Calculated properties

compound; symmetry; system; method; remark; result
Co7Mn; Fm-3m, #225; biaxially strained by +1% in the (110) plane, cell otherwise fixed; PBEsol; -; "maximum local spin moment 2.351 μB; strain energy E_s 2.424 meV per atom"
Cu3Se2Tl; C2/m, #12; +1.5% (001) biaxial strain; PBEsol; doubtful: the gap is so narrow that the bands may be crossed or inverted; computed energy gap 0.08 eV
GeLa2MgO6; R-3, #148; -; RS-DDH; -; computed energy gap 6.56 eV
Ba3O4Sn; Pmm2, #25; -; SevenNet-0 (machine-learned potential); doubtful: it relaxed to a cell whose proportions differ from the given one's by over 8%; formation energy -2.23 eV atom⁻¹
MgCdHg2Te4; I-42m; -; PBEsol; doubtful: the gap is so narrow that the bands may be inverted; hole effective mass m_h* harmonically averaged over directions 0.080 m₀
K2CdSnI6; R3; -; HSE06; -; "cell length a 8.404 Å; unit-cell parameter c 21.21 Å; D_calc 4.111 g/cc; ⟨d_NN⟩ 3.128 Å; smallest first-neighbour distance of cadmium 2.948 Å; d_max from Cd to its first coordination shell 3.116 Å"
AsNO; Cc, #9; using the PNO cell parameters; MACE-MPA-0 (machine-learned potential); -; "Hill shear modulus 25.43 GPa; Young's modulus E in the Hill approximation 69.09 GPa; isotropic Poisson ratio (VRH) 0.359; v_L (polycrystal) 5.132 km s⁻¹; v_t (polycrystal) 2.409 km s⁻¹; Θ_D (elastic) 341.1 K"
InTe; Fm-3m; +2.4% uniaxial strain along [111], other dimensions held; r2SCAN; -; "⟨d_NN⟩ 3.141 Å; smallest first-neighbour distance of indium 3.141 Å; d_max from In to its first coordination shell 3.141 Å"
Co4FeNi; P6/mmm, #191; -; PET-OMat-S (machine-learned potential); -; "Hill shear modulus 62.54 GPa; Young's modulus E in the Hill approximation 168.4 GPa; c11 315.8 GPa; c12 147.9 GPa; c13 91.87 GPa; c33 352.9 GPa"
PtAu4Ag4; I4/mmm; -; PET-MAD-S 1.6 (machine-learned potential); -; "Hill shear modulus 27.95 GPa; Young's modulus E in the Hill approximation 77.70 GPa; c11 167.2 GPa; c12 81.02 GPa; c13 103.5 GPa; c33 148.0 GPa"
Co2Ni4PdPt; Pmmm, #47; -; LDA; -; atomic volume 11.3 Å3/atom
AlGaPSb; Pmc21, #26; -; WC; -; formation energy -0.27 eV atom⁻¹
AgMn2SnTe4; I-42m, #121; -; HSE06; -; maximum local spin moment 4.432 μB
BiSbO4 (bismuth antimonate); Cmmm, #65; -; PBEsol; -; computed smallest direct gap 1.880 eV
BaIrRhSn2; P4/nmm, #129; -; PBEsol; -; "optical reflectivity at a wavelength of 589 nm 55.94 %; refractive index n (λ = 589 nm) 2.358; optical extinction coefficient at a wavelength of 589 nm 3.183; refractive index n (λ = 193 nm) 1.845; optical extinction coefficient at a wavelength of 193 nm 1.785"
C2F2O4Xe; C2/m, #12; -; r2SCAN+D3(BJ); -; bulk modulus B 9 GPa